r2SCAN predicts that tetragonal Hf2SiAsTe2 (space group P-4m2) has a shear modulus μ of 27 GPa and an elastic modulus of 66 GPa.

r2SCAN gives KTaSb2O6 (space group Pa-3) a shear modulus μ of 37 GPa and an elastic modulus of 95 GPa.

r2SCAN gives orthorhombic RbBaSb (space group Pnma) a shear modulus μ of 6 GPa and an elastic modulus of 16 GPa.

r²SCAN+rVV10 predicts that rhombohedral AgNbO3 (space group R3c) has a shear modulus μ of 37 GPa and an elastic modulus of 103 GPa.

r2SCAN gives orthorhombic TlAlSiO4 (space group Pnma) a shear modulus μ of 34 GPa and an elastic modulus of 86 GPa.

r²SCAN+rVV10 gives CClF3 (space group R3m) a shear modulus μ of 5 GPa and an elastic modulus of 12 GPa.

r²SCAN+rVV10 predicts that Li2MgSe2 (space group R3m) has a shear modulus μ of 18 GPa and an elastic modulus of 48 GPa.

r²SCAN+rVV10 predicts that triclinic RuMo2Se4 (space group P-1) has a shear modulus μ of 33 GPa and an elastic modulus of 82 GPa.

r2SCAN gives hexagonal Ca2Rh3In (space group P63/mmc) a shear modulus μ of 35 GPa and an elastic modulus of 94 GPa.

r2SCAN predicts that tetragonal K2Ag (space group I4/mcm) has a shear modulus μ of 5 GPa and an elastic modulus of 13 GPa.

r2SCAN predicts that tetragonal UCoC2 (space group P4/nmm) has a shear modulus μ of 143.1 GPa and an elastic modulus of 356 GPa.

r2SCAN predicts that Zr3Pd3Sb4 (space group I-43d) has a shear modulus μ of 49 GPa and an elastic modulus of 129 GPa.

r2SCAN gives trigonal LuAl4C3N (space group P3m1) a shear modulus μ of 136 GPa and an elastic modulus of 322 GPa.

r2SCAN gives orthorhombic Cs2HfWB2O9 (space group C2221) a shear modulus μ of 21 GPa and an elastic modulus of 53 GPa.

r²SCAN+rVV10 gives monoclinic Nb2SiTe4 (space group P21/c) a shear modulus μ of 25 GPa and an elastic modulus of 63 GPa.

r2SCAN gives Li4H (space group R-3m) a shear modulus μ of 9 GPa and an elastic modulus of 23 GPa.